According to optB88-vdW on rev-vdW-DF2 geometries, an ordered monolayer of the alcohol C10H5F17O (R-OH → RO* + ½ H2, R = 1H,1H,2H,2H-perfluorodecyl) on pristine W(110) (2.83 molecules/nm², 1 per cell) (remark: not checked against measurements) has a ΔE_rxn per molecule (vs uncoated surface + gas, negative if favourable) of -2.77 eV.
According to r²SCAN+rVV10 on rev-vdW-DF2 geometries, an ordered monolayer of the sulfonic acid C12H26O3S (R-SO3H → RSO3* + H*, R = dodecyl, H* on a surface anion) on unmodified MgO (100) surface (3.25 molecules/nm², 2 per cell) (remark: not checked against measurements) has a ΔE_rxn per molecule (vs uncoated surface + gas, negative if favourable) of -3.16 eV.
At the rev-vdW-DF2 level, an ordered monolayer of the alcohol C10H5F17O (R-OH → RO* + ½ H2, R = 1H,1H,2H,2H-perfluorodecyl) on pristine Ag(111) (2.32 molecules/nm², 1 per cell) (remark: not checked against measurements) shows a ΔE_rxn per molecule (vs uncoated surface + gas, negative if favourable) of -0.41 eV, a ΔE_rxn per unit area (vs uncoated surface + gas, negative if exothermic) of -0.9 eV/nm² and a work function of the unfunctionalized surface of 4.77 eV.
According to rev-vdW-DF2, an ordered monolayer of the alcohol C10H5F17O (R-OH → RO* + ½ H2, R = 1H,1H,2H,2H-perfluorodecyl) on pristine Ta(110) (2.61 molecules/nm², 1 per cell) (remark: not checked against measurements) has a ΔE_rxn per molecule (vs uncoated surface + gas, negative if favourable) of -2.88 eV, a ΔE_rxn per unit area (vs uncoated surface + gas, negative if exothermic) of -7.5 eV/nm² and a work function of the unfunctionalized surface of 5.06 eV.
According to r²SCAN+rVV10 on rev-vdW-DF2 geometries, an ordered monolayer of the phosphonic acid C6H2F5O3P (R-PO(OH)2 → RPO3H* + ½ H2, R = pentafluorophenyl) on unmodified RuAl (110) surface (3.19 molecules/nm², 2 per cell) (remark: not checked against measurements; r2SCAN+rVV10's magnetism here may be an artefact) has a ΔE_rxn per molecule (vs uncoated surface + gas, negative if favourable) of -2.48 eV and a work function of the unfunctionalized surface of 4.82 eV.
At the r²SCAN+rVV10 on rev-vdW-DF2 geometries level, an ordered monolayer of the alkyne C6H10 (R-C≡CH → RCC* + ½ H2, R = butyl) on pristine Ir(111) (4.49 molecules/nm², 2 per cell) (remark: not checked against measurements; a thicker slab probably binds a little more strongly) shows a ΔE_rxn per molecule (vs uncoated surface + gas, negative if favourable) of -2.09 eV.
According to optB88-vdW on rev-vdW-DF2 geometries, an ordered monolayer of the sulfonic acid C8H18O3S (R-SO3H → RSO3* + ½ H2, R = octyl) on bare Au(111) (3.43 molecules per nm², 1 per cell) (remark: not checked against measurements; without the herringbone reconstruction) has a ΔE_rxn per molecule (vs uncoated surface + gas, negative if favourable) of -1.00 eV.
According to rev-vdW-DF2, an ordered monolayer of the amine C12H27N (R-NH2 → RNH2*, R = dodecyl) on pristine Ni(111) (4.81 molecules/nm², 1 per cell) (remark: not checked against measurements) has a ΔE_rxn per molecule (vs uncoated surface + gas, negative if favourable) of -1.75 eV, a ΔE_rxn per unit area (vs uncoated surface + gas, negative if exothermic) of -8.4 eV/nm² and a work function of the unfunctionalized surface of 5.36 eV.
According to BEEF-vdW on rev-vdW-DF2 geometries, an ordered monolayer of the alcohol C12H26O (R-OH → RO* + ½ H2, R = dodecyl) on pristine Co(0001) (5.44 molecules/nm², 2 per cell) (remark: not checked against measurements) has a ΔE_rxn per molecule (vs uncoated surface + gas, negative if favourable) of -1.01 eV and a work function of the unfunctionalized surface of 5.14 eV.
According to optB88-vdW on rev-vdW-DF2 geometries, an ordered monolayer of the alcohol C18H38O (R-OH → RO* + H*, R = octadecyl, H* on a surface anion) on unmodified GaN (10-10) surface (2.43 molecules/nm², 2 per cell) (remark: not checked against measurements) has a ΔE_rxn per molecule (vs uncoated surface + gas, negative if favourable) of -4.43 eV.
According to optB88-vdW on rev-vdW-DF2 geometries, an ordered monolayer of the alkyne C14H26 (R-C≡CH → RCC* + ½ H2, R = dodecyl) on bare Rh(111) (5.36 molecules per nm², 1 per cell) (remark: not checked against measurements) has a ΔE_rxn per molecule (vs uncoated surface + gas, negative if favourable) of -3.09 eV.
At the rev-vdW-DF2 level, an ordered monolayer of the carboxylic acid C11H5F17O2 (R-COOH → RCOO* + ½ H2, R = 1H,1H,2H,2H-perfluorodecyl) on pristine Re(0001) (3.05 molecules/nm², 1 per cell) (remark: not checked against measurements) shows a ΔE_rxn per molecule (vs uncoated surface + gas, negative if favourable) of -2.01 eV, a ΔE_rxn per unit area (vs uncoated surface + gas, negative if exothermic) of -6.1 eV/nm² and a work function of the unfunctionalized surface of 5.26 eV.
According to rev-vdW-DF2, an ordered monolayer of the phosphonic acid C4H11O3P (R-PO(OH)2 → RPO3H* + ½ H2, R = butyl) on bare Al(111) (4.84 molecules per nm², 1 per cell) (remark: not checked against measurements; a thicker slab binds a little more weakly) has a ΔE_rxn per molecule (vs uncoated surface + gas, negative if favourable) of -2.68 eV and a ΔE_rxn per unit area (vs uncoated surface + gas, negative if exothermic) of -13.0 eV/nm².
According to r²SCAN+rVV10 on rev-vdW-DF2 geometries, an ordered monolayer of the amine C12H27N (R-NH2 → RNH2*, R = dodecyl) on bare Nb(110) (4.34 molecules per nm², 1 per cell) (remark: not checked against measurements) has a ΔE_rxn per molecule (vs uncoated surface + gas, negative if favourable) of -1.90 eV and a work function of the unfunctionalized surface of 4.67 eV.
At the rev-vdW-DF2 level, an ordered monolayer of the thiol C12H26S (R-SH → RS* + H*, R = dodecyl, H* on a surface anion) on uncoated beta-Ga2O3(010) (4.37 molecules/nm², 3 per cell) (remark: not checked against measurements; the uncoated surface has a lower, rebuilt form; includes a rearrangement of the surface) shows a ΔE_rxn per molecule (vs uncoated surface + gas, negative if favourable) of -2.89 eV and a ΔE_rxn per unit area (vs uncoated surface + gas, negative if exothermic) of -12.6 eV/nm².
At the r²SCAN+rVV10 on rev-vdW-DF2 geometries level, an ordered monolayer of the thiol C10H5F17S (R-SH → RS* + H*, R = 1H,1H,2H,2H-perfluorodecyl, H* on a surface anion) on clean rutile SnO2 (110) surface (1.86 molecules/nm², 2 per cell) (remark: not checked against measurements; sensitive to the slab's thickness) shows a ΔE_rxn per molecule (vs uncoated surface + gas, negative if favourable) of -3.03 eV.
According to BEEF-vdW on rev-vdW-DF2 geometries, an ordered monolayer of the alcohol C8H18O (R-OH → RO* + H*, R = octyl, H* on a surface anion) on bare (001)-oriented monoclinic ZrO2 surface (2.48 molecules/nm², 2 per cell) (remark: not checked against measurements; the surface may rebuild to a lower form) has a ΔE_rxn per molecule (vs uncoated surface + gas, negative if favourable) of -1.94 eV.
At the r²SCAN+rVV10 on rev-vdW-DF2 geometries level, an ordered monolayer of the carboxylic acid C7H6O2 (R-COOH → RCOO* + ½ H2, R = phenyl) on bare CoSi2(111), ending in a Si-Co-Si trilayer (4.1 molecules/nm², 2 per cell) (remark: not checked against measurements) shows a ΔE_rxn per molecule (vs uncoated surface + gas, negative if favourable) of -1.92 eV and a work function of the unfunctionalized surface of 5.34 eV.
At the rev-vdW-DF2 level, an ordered monolayer of the thiol C6H5F9S (R-SH → RS* + H*, R = 1H,1H,2H,2H-perfluorohexyl, H* on a surface anion) on bare (001)-oriented monoclinic HfO2 surface (1.9 molecules/nm², 1 per cell) (remark: not checked against measurements; the surface may rebuild to a lower form; includes a rearrangement of the surface) shows a ΔE_rxn per molecule (vs uncoated surface + gas, negative if favourable) of -2.23 eV and a ΔE_rxn per unit area (vs uncoated surface + gas, negative if exothermic) of -4.2 eV/nm².
At the optB88-vdW on rev-vdW-DF2 geometries level, an ordered monolayer of the carboxylic acid C7H6O2 (R-COOH → RCOO* + ½ H2, R = phenyl) on unmodified TiC (100) surface (3.57 molecules/nm², 1 per cell) (remark: not checked against measurements) shows a ΔE_rxn per molecule (vs uncoated surface + gas, negative if favourable) of -1.57 eV.
At the optB88-vdW on rev-vdW-DF2 geometries level, an ordered monolayer of the thiol C7H8S (R-SH → RS* + H*, R = benzyl, H* on a surface anion) on unmodified AlN (10-10) surface (4.32 molecules/nm², 2 per cell) (remark: not checked against measurements) shows a ΔE_rxn per molecule (vs uncoated surface + gas, negative if favourable) of -3.53 eV.
At the rev-vdW-DF2 level, an ordered monolayer of the carboxylic acid C7H6O2 (R-COOH → RCOO* + ½ H2, R = phenyl) on bare tetragonal W2N(001), of the β-Mo2N type (3.64 molecules/nm², 2 per cell) (remark: not checked against measurements; the uncoated surface has a lower, rebuilt form; a carboxylate has bent over, and binds through its carbon too; a ring has leant over, and binds through its carbons) shows a ΔE_rxn per molecule (vs uncoated surface + gas, negative if favourable) of -3.28 eV and a ΔE_rxn per unit area (vs uncoated surface + gas, negative if exothermic) of -12.0 eV/nm².
At the rev-vdW-DF2 level, an ordered monolayer of the alkene C13H27N (Si-H* + R-CH=CH2 → Si-CH2CH2R*, R = 11-aminoundecyl) on H-terminated Si(111) (one H per surface Si atom) (3.91 molecules/nm², 2 per cell) (remark: not checked against measurements) shows a ΔE_rxn per molecule (vs uncoated surface + gas, negative if favourable) of -2.41 eV and a ΔE_rxn per unit area (vs uncoated surface + gas, negative if exothermic) of -9.4 eV/nm².
At the optB88-vdW on rev-vdW-DF2 geometries level, an ordered monolayer of the phosphonic acid C18H39O3P (R-PO(OH)2 → RPO3H* + H*, R = octadecyl, H* on a surface anion) on unmodified RuO2 (110) surface (3.4 molecules/nm², 2 per cell) (remark: not checked against measurements; r2SCAN+rVV10's magnetism here may be an artefact; a proton has passed between the heads, so the equation gives their average form; without spin, though the layer may be magnetic) shows a ΔE_rxn per molecule (vs uncoated surface + gas, negative if favourable) of -5.19 eV.